Simulation summary

formula; functional; H(products) − H(reactants) at 298 K [kJ/mol]
protonolysis reaction SiI(OCH3)3(g) + HI(g) → SiI2(OCH3)2(g) + CH3OH(g); PW6B95-D3(BJ)//ωB97X-D3(BJ); 37.7